* zinc-blende Si₀.₅Ge₀.₅ (space group F4̄3m, cubic), B(Ge)–Vac(Si) complex, ordered alloy, near-C3v defect with charge q = -1 and electron spin S = 1: HSE06 (remark: the ground state is unsure) spin population summed over all B atoms 0.00 electrons, spin population summed over all Ge atoms 1.35 electrons, spin population summed over all Si atoms 0.65 electrons
* zinc-blende boron nitride, Nᵢ defect, +1 charge state, S = 1, approximate D2d symmetry: HSE06 spin population summed over all B atoms 0.19 electrons, spin population summed over all N atoms 1.81 electrons
* monoclinic hafnium dioxide (space group P2₁/c, monoclinic), Bᵢ defect, q = 0, S = 1/2, approximately C1 symmetry: DD-PBE0 on HSE06 geometries (remark: this charge is never the stable one) spin population summed over all B atoms 0.41 electrons, spin population summed over all Hf atoms 0.28 electrons, spin population summed over all O atoms 0.30 electrons
* diamond cubic elemental silicon (space group Fd3̄m, cubic), B(Si)–Vac(Si) complex, q = 0, S = 1/2, approximate Cs symmetry: DD-PBE0 on HSE06 geometries spin population summed over all B atoms 0.01 electrons, spin population summed over all Si atoms 0.99 electrons
* 4H-carborundum, B(C)–Vac(C) complex, 4H polytype, charge state 0, S = 1/2, both on quasi-cubic C sites, approximately C1 symmetry: DD-PBE0 on HSE06 geometries spin population summed over all B atoms 0.00 electrons, spin population summed over all C atoms 0.30 electrons, spin population summed over all Si atoms 0.69 electrons
* quartz (silicon(IV) oxide) (space group P3₂21, trigonal), B(Si)–Fᵢ complex, q = -1, S = 1/2, approximately C1 symmetry: HSE06 spin population summed over all B atoms 0.00 electrons, spin population summed over all F atoms 0.00 electrons, spin population summed over all O atoms 1.02 electrons, spin population summed over all Si atoms -0.03 electrons
* beta-trisilicon tetranitride, B(Si)–P(Si) complex, q = -1, S = 1/2, approximately C1 symmetry: DD-PBE0 on HSE06 geometries (remark: this charge is never the stable one) spin population summed over all B atoms 0.06 electrons, spin population summed over all N atoms 0.36 electrons, spin population summed over all P atoms 0.36 electrons, spin population summed over all Si atoms 0.22 electrons
* wurtzite gallium mononitride, B(Ga)–B(Ga) complex, q = +1, S = 1/2, approximately C1 symmetry: HSE06 spin population summed over all B atoms -0.01 electrons, spin population summed over all Ga atoms 0.00 electrons, spin population summed over all N atoms 1.01 electrons